Computed values

- wurtzite CoO(0001) with 5.7 bridging OH per nm² (a model of cobalt's native oxide), carrying the product of MoOF4 → MoOF3* + F*, reaction MoOF3* + H2 → MoHF3(OH)*, 1.40 nm² cell: r2SCAN+rVV10 (remark: the precursor's own reaction is doubtful) d(H–O) of the new bond in the product 0.96 angstrom, d(Mo–H) of the new bond in the product 1.74 angstrom